crystal	system	theory	remark	binding energy E_b of the fluorine 1s level with respect to the vacuum level of the surface without adsorbates (calibrated to one measured line) [eV]
amorphous Al2O3 with a surface OH density of 7.2 nm⁻²	F atom (bonded to C; one of 2 alike) of intact adsorbed CF2, at a coverage of 0.90/nm²	r2SCAN ΔSCF on r2SCAN+rVV10 geometries	its lab check passed, but had no case like this; one small patch, and a learned potential made the glass; the surface is metastable, as it has a lower form; at best metastable, as a reacted form is lower; a bond of the surface opens	690.94